Compound; Space group; Case; Functional; Remark; Equilibrium activation energy for diffusion by the Al vacancy mechanism, relative to its most stable site (Al-rich limit) [eV]; Equilibrium activation energy for diffusion by the Al vacancy mechanism, relative to its most stable site (Sc-rich limit) [eV]
Al3Sc; Pm-3m; Mn in solid solution, chemical-potential range limited by precipitation of the pure elements or by vacancies forming spontaneously, without other compounds as competing phases; PBEsol on r2SCAN geometries; the same calculation in r2SCAN missed its lab check; 3.39; 2.34